When orthorhombic Cu2ZnSiSe4 (copper zinc silicon selenide) (Fmm2) is calculated with HSE03, the photon energy at which the absorption coefficient reaches 10 μm⁻¹ is 2.467 eV, the reflectivity at 589 nm is 28.08 %, the n(589 nm) is 3.214, the optical extinction coefficient at a wavelength of 589 nm is 0.342, the n(193 nm) is 2.438 and the optical extinction coefficient at a wavelength of 193 nm is 1.888.